r2SCAN+rVV10 gives the reaction OH(surface) + 1/2 Cl2(g) → Cl(surface) + 1/2 O2(g) + 1/2 H2(g) on hydroxylated m-HfO₂ (001) surface, bridging OH density 7.6 nm⁻², following replacement of 3.8 OH nm⁻² by Cl (1.05 nm² supercell) (remark: not checked against measurements) an avg. reaction energy, zero to current coverage of 1.54 eV.
r2SCAN+rVV10 predicts that a 2-atom Ir cluster on TiN(111), with a full layer of O in the places of the next N (unreacted with the surface) (remark: this method missed its lab check; rests on an intact structure that is metastable against reacting with the surface; an idealized termination) has an energy of the heaped or upright form less the flat-lying form of 0.32 eV.
r2SCAN ΔSCF on r2SCAN+rVV10 geometries predicts that a surface Ti atom (bonded to 7 Si, and to O of the adsorbate; level with the adsorbate-free surface's top heavy atom) beside intact adsorbed acetone on bare, unpassivated (001) surface of the C54 polymorph of TiSi₂ (surface coverage 0.64 nm⁻²) (remark: its lab check passed, but had no case like this; the thin slab distorts; the surface is metastable, as it has a lower form) has a XPS chemical shift of Ti 2p3/2 from the substrate component of 0.58 eV, an initial-state component of the Ti 2p3/2 binding energy shift with respect to the substrate line of 0.91 eV and a core-hole screening contribution to the Ti 2p3/2 BE shift relative to the substrate signal of -0.33 eV.
DFT (r2SCAN) gives wurtzite AlN with Ca on 8.33% of the cation sites and O on 8.33% of the anion sites (stress-free, one quasi-random Al44Ca4N44O4 cell) (remark: the same calculation in HSE06 missed its lab check) a computed energy gap (counting any defect levels) of 3.9 eV.
hybrid DFT (HSE06) gives Sn on W's site in WO3 (P21/c) (remark: this charge state isn't settled) a distance between Sn and its nearest neighbor O in the +2 charge state of 1.92 angstrom, a Sn off-site displacement, q = +2 of 0.67 angstrom, a distance between Sn and its nearest neighbor O in the -2 charge state of 1.97 angstrom, a Sn off-site displacement, q = -2 of 0.09 angstrom, a distance between Sn and its nearest neighbor O in the -3 charge state of 1.96 angstrom and a Sn off-site displacement, q = -3 of 0.12 angstrom.
r2SCAN with HSE06 band edges gives Ti on Ca's site in CaF2 (Fm-3m) (remark: this method missed its lab check on levels) a zero-phonon transition energy for electron capture by the q = +2 defect of 5.67 eV, a lattice relaxation energy for electron capture by the +2 charge state of 1.93 eV, a mean energy of the phonons coupled to electron capture by a center of charge +2 of 54 meV, a lower bound on the HR factor for electron capture at charge +2 of 35.5, a classical electron capture barrier for charge state +2 of 1.81 eV and an emission bandwidth at 300 K for electron capture by a center of charge +2 of 0.86 eV.
DFT (LDA) predicts that a single NbOCl₂ sheet adopting the NbOI₂ crystal structure (at +2% strain along the halogen-bridged axis with the other axis held, relaxed from a polar start) (remark: not checked against measurements) has a 2D stress along the metal-oxygen chain axis (positive if tensile) of 0.12 N/m and a 2D stress along the halogen-bridged axis (positive if tensile) of 1.31 N/m.
r2SCAN with HSE06 band edges gives the point defect As_O in ordered Hf₀.₅Zr₀.₅O₂ (No. 4) (ordered alloy, 2a site coordinated by 2 Zr, 1 Hf and 1 O at an average distance of 2.21 Å) (remark: a charge may not be stable; this method missed its lab check on levels) a ZPL position for hole capture by a center of charge -1 of 3.29 eV, a lattice relaxation energy for hole capture by the -1 charge state of 0.89 eV, an avg. phonon energy (h⁺ capture at q = -1) of 58 meV, a lower limit of the Huang-Rhys parameter for hole capture at q = -1 of 15.4, a crossing-point barrier for nonradiative multiphonon hole capture by the center in charge state -1 of 1.61 eV and a full width at half maximum of the emission band at 300 K for hole capture at charge -1 of 0.60 eV.
PBEsol + Boltzmann transport with a constant mean free path gives cubic ZrN (structure optimized with r2SCAN) (remark: the same calculation in r2SCAN missed its lab check) a low-field Hall coefficient R0 at T = 295 K of -1.23 ×10⁻¹⁰ m³/C.
PBEsol ΔSCF on HSE06 geometries gives an N atom (bonded to 1 H at 1.02 Å and 3 Ga at 1.95 Å; 1.1 Å into the GaN from the interface at the N face (000-1) of GaN) in a stack of Al₂O₃/GaN(0001) (remark: atoms' shifts narrowly missed their lab check; one small model of the interface; the glass has partly ordered) a ΔBE(N 1s) vs. the GaN interior mean of 0.82 eV, a N 1s XPS shift (initial-state part, referenced to the average peak position inside the GaN) of 0.28 eV and a screening contribution to the N 1s binding energy shift relative to the average in the GaN interior of 0.54 eV.
r2SCAN+rVV10//rev-vdW-DF2 gives atomic N adlayer on Si-terminated NbSi₂(101̄2) (supercell area of 1.53 nm²) (remark: not checked against measurements; the surface itself rearranges; at best metastable in rev-vdW-DF2; may be far too high, as forms that rebuild the surface were set aside) an E_f per adsorbate at 14.3 nm⁻² (average, referenced to N₂(g)) of -0.80 eV and an E_f per adsorbate at 15.0 nm⁻² (average, referenced to N₂(g)) of -0.74 eV.
one-shot HSE06 on r2SCAN+rVV10 orbitals and geometries gives an unsupported (011) nanosheet comprising 8 cationic layers of orthorhombic Pca21-ZrO₂ (P ∥ c, 3 HF(ads) per face, 38 Å² cell) (remark: not checked against measurements; includes the effect of the field from its faces' net charge) a slab energy in excess of the bulk crystal and free HF at 0 K, divided by the total area of both surfaces of -0.726 J m⁻² and an energy measured from the monoclinic (P21/c) bulk and a reservoir of free HF at 0 K of -152.0 meV per cation.
harmonic transition-state theory on rev-vdW-DF2 gives the reaction SiCl3N(C(CH3)(NCH3))(CH3)* → Me-amd* + SiCl3* on Ni-terminated δ-Ni2Si(100) (axes b < a < c) (Me-amd: N,N'-dimethylacetamidinate) (remark: this method missed its lab check on barriers; a lower, chelated state may have been missed; DFT didn't follow the whole path; further bonds break past the saddle) a 200 °C forward rate constant, log10(k/s⁻¹) of 8.8, a 300 °C forward rate constant, log10(k/s⁻¹) of 9.4 and a 400 °C forward rate constant, log10(k/s⁻¹) of 9.8.
r2SCAN-D4/SMD//B3LYP-D4 gives the aqueous cleavage of the B-N bond of B(OH)2-NHB(NH2)2 (a cluster model of boron nitride) by H3PO4 (3 additional explicit H₂O, etchant at 1 mol L⁻¹, associative reaction path) (remark: this method missed its lab check) a free energy of the pre-reaction complex with respect to the isolated reactants at 25 °C of -4.5 kJ mol⁻¹, a relative Gibbs energy of TS1 (B-O formation, 25 °C, separated reactants taken as zero) of 32.5 kJ mol⁻¹, a ΔG for forming the first intermediate, an adduct, from the separate reactants at 25 °C of 16.3 kJ mol⁻¹, a ΔG of TS2 vs. separated reactants (H transfer, 25 °C) of 17.7 kJ mol⁻¹, a relative free energy at 25 °C of the adduct formed as the second intermediate, with the sum of the isolated reactants set to zero of -7.5 kJ mol⁻¹ and a G_rel of the 3rd TS (B-N bond-breaking step, T = 25 °C, zero at isolated reactants) of 13.5 kJ mol⁻¹.
DFT (r2SCAN) predicts that an O atom (bonded to 2 In and 1 Zn; 3.47 Å from the defect) at interstitial H (charge -1; as H on metal; nearest metals Zn at 1.6 Å, Zn at 1.7 Å, Zn at 3.0 Å, Ga at 3.1 Å and Zn at 3.2 Å) in am-InGaZnO₄ (remark: such values missed their lab check; a learned potential made the glass; usually not the lowest form at this charge) has a ¹⁷O NMR quadrupolar coupling parameter C_Q of 3.20 MHz and an EFG asymmetry parameter η of 0.27.
DFT-PBEsol gives wurtzite Al₀.₇₅Sc₀.₂₅N doped with O (6.25% of anion sites), charge-compensated by cation vacancies (2.08% of cation sites) (cell and ions relaxed to zero stress, one Al₃₅Sc₁₂N₄₅O₃ SQS cell, single ferroelectric domain) (remark: the same calculation in r2SCAN+rVV10 missed its lab check) a d33 of 15.5 pm/V, a d31 of -5.7 pm/V, a d15 of -2.9 pm/V and a d33,f piezo coefficient of a clamped thin film (c-axis direction) of 9.46 pm/V.
RPBE//rev-vdW-DF2 predicts that HCOOH(ads) on Mo(110) precovered with cyclopentadienyl (Cp) groups at 2.3 per nm² (supercell area of 1.75 nm²) (remark: the same calculation in rev-vdW-DF2 missed its lab check on clean surfaces; the clean surface's cell may differ in width) has a weakening of adsorption relative to the clean surface (positive if weaker) of 0.34 eV.
binary-encounter-Bethe (BEB) theory on Hartree-Fock orbitals with an ωB97M-V threshold gives gaseous V(OMe) (name: methoxovanadium) (remark: not checked against measurements; Hartree-Fock's electronic state may differ from DFT's) a total electron ionization (EI) cross-section maximum of 8.50 Å² and an energy of the electron-impact ionisation cross-section maximum of 74 eV.
r2SCAN+rVV10 predicts that the reaction PH3(g) → PH2* + H* (dissociative adsorption; PH2 goes to the Si atom and H to the C atom) at an atom of a step's edge and the lower terrace's nearest (bare Si and bare C) on bilayer-stepped 4H-SiC(0001̄), otherwise H-saturated (2.62 nm² supercell) (remark: this method missed its lab check on barriers) has an Ea from the adsorbed state of 0.19 eV, a ΔETS with reactants at infinite separation as reference of -1.11 eV and a reverse barrier of 2.51 eV.
transition-state theory with Eckart tunneling on ωB97M-V//ωB97X-D3(BJ) gives the gas-phase ligand exchange HfF4 + SiH2Cl2 → HfHF3 + SiHCl2F (remark: not checked against measurements) a log₁₀ of the second-order rate constant (cm³ molecule⁻¹ s⁻¹) in the infinite-pressure limit at 100 °C of -24.0, a log₁₀ of the second-order rate constant (cm³ molecule⁻¹ s⁻¹) in the infinite-pressure limit at 200 °C of -22.0, a log₁₀ of the second-order rate constant (cm³ molecule⁻¹ s⁻¹) in the infinite-pressure limit at 300 °C of -20.7 and a log₁₀ of the second-order rate constant (cm³ molecule⁻¹ s⁻¹) in the infinite-pressure limit at 400 °C of -19.8.
r2SCAN + SOC gives CsHg₂ (No. 74) (r2SCAN-relaxed structure, a < b < c) a Sharvin conductance per unit area through the (111) plane of 0.236 ×10¹⁵ S/m².
PBEsol + Kubo-Greenwood predicts that structurally amorphous Al₂Sc (melt-quenched, static structure) (remark: the same calculation in r2SCAN missed its lab check on glasses; a learned potential made the glass) has a residual resistivity of 132 uOhm cm.
r2SCAN molecular dynamics predicts that one impact of a neutral 5 eV Ar atom on graphite(0001) surface (polar angle of incidence 60°, impact parameters of 1.62 Å and 0.99 Å with respect to two first-layer C atoms, surface temperature 0 K, depth counted downward from the top host atom) (remark: the total energy wasn't well conserved; one trajectory, not a mean) has a projectile KE after 1.3 fs of 5.03 eV, a projectile KE after 15.6 fs of 4.99 eV, a projectile KE after 28.6 fs of 4.86 eV, a projectile KE after 41.6 fs of 4.47 eV, a projectile KE after 57.2 fs of 3.77 eV and a projectile KE after 72.8 fs of 3.54 eV.
harmonic transition-state theory on optB88-vdW//rev-vdW-DF2 gives SiClN(CH₃)₂(ads) → N(CH₃)₂(ads) + SiCl(ads) on mixed-terminated (Ni/Si) NiSi(111) (remark: the same calculation in rev-vdW-DF2 missed its lab check on barriers; the surface itself rearranges; the saddle has no imaginary mode on a rigid slab; the barrier may be too low, as DFT didn't follow the whole path) a 200 °C forward rate constant, log10(k/s⁻¹) of 8.6, a 300 °C forward rate constant, log10(k/s⁻¹) of 9.3 and a 400 °C forward rate constant, log10(k/s⁻¹) of 9.9.
r2SCAN+rVV10 + SOC predicts that an adatom of Pt on free-standing monolayer arsenene (buckled honeycomb) (remark: depends on the cell's size; such values missed their lab check) has a transition level ε(-2/-1) measured from the VBM of 2.29 eV, a transition level ε(-2/-1) measured down from the CBM of -0.50 eV and an absolute (-1/-2) transition level (vacuum level = 0) of -3.25 eV.
ωB97M-V//ωB97X-D3(BJ) gives the MnOF + O⁻ channel of DEA to gaseous MnO₂F (remark: not checked against measurements; unsure, as CCSD(T) disagrees; a ground state's spin is unsure; spin-contaminated) a 0 K thermochemical threshold energy of 1.72 eV.
rev-vdW-DF2 gives NiCl adsorbed on the Ni(111) surface a net charge of the adsorbed species by Bader analysis of -0.19 e, a ΔΦ_ads at an area of 0.85 nm² per adsorbate of -0.06 eV and a highest adsorbate normal-mode frequency (harmonic approximation) of 287 cm^-1.
rev-vdW-DF2 predicts that pyridine adsorbed on bare β-Mo2N(001) (coverage 0.69 per nm², intact) (remark: the surface is metastable, as it has a lower form) has a shortest bond from adsorbate N to surface Mo of 2.11 angstrom.
r2SCAN+rVV10 + harmonic transition-state theory on rescaled rev-vdW-DF2 geometries and vibrations predicts that oxygen in-diffusion at Ta(110) (O areal density 1.6 nm⁻², from the energetically preferred site in the top 2.15 Å to that 2.15–4.3 Å below the surface) has a decadic logarithm of the 200 °C rate coefficient in s⁻¹ of 2.9, a decadic logarithm of the 300 °C rate coefficient in s⁻¹ of 4.6 and a decadic logarithm of the 400 °C rate coefficient in s⁻¹ of 5.8.
PBE0-D3(BJ)/SMD//B3LYP-D4 predicts that the aqueous Ga–As oxidation reaction between H₂O₂ and the Ga(OH)₂(H₂O)–AsH₂ molecular cluster model of GaAs (1 further explicit water, etchant at 1 mol/L, an alternative to the lowest path found, multistep oxidation) (remark: this method missed its lab check; rough, as a constrained structure stands in for a saddle; the metal has fewer neighbors than in many solids, so may react far more easily than its film; the metal may hold too few waters; ωB97M-V's barriers on metals are below measured ones) has a ΔG‡ at 25 °C (maximum rise in G from the reactants or any prior minimum) of 90.6 kJ mol⁻¹.
RPBE on rescaled r2SCAN geometries gives an added carbon atom in amorphous TiSi (in one cell, at the most stable site, with nearby atoms Si 1.84, Ti 2.04, Ti 2.09, Ti 2.19, Ti 2.20, Ti 2.32 Å away, without zero-point energy) (remark: not checked against measurements; a learned potential made the glass) a solution energy at the most stable site (per atom, from diamond) of -0.62 eV.
RPBE predicts that Ni_4/θ-TaN(0001) with 1 ML NH occupying the next N sites (most stable structure located, not reacted with the substrate) (remark: the same calculation in r2SCAN+rVV10 missed its lab check; a much lower form may have been missed; rests on an intact structure that is metastable against reacting with the surface; an idealized termination) has a dissociation energy for loss of one atom as an isolated adatom of 1.00 eV.